Calculated properties

At the r2SCAN+rVV10 level, AlN(10-10), with one F on each top Al and one H on each top N, after replacing 6.5 N per nm² by 3 F each (0.93 nm² cell) (remark: a rebuilt layer, which a real surface needn't reach; from a provisional projection) shows an average F–Al ICOHP of added F bonded to 2 Al of -4.97 eV and an ICOBI-derived mean bond order of F–Al bonds formed by added F having 2 Al in the first coordination shell of 0.37.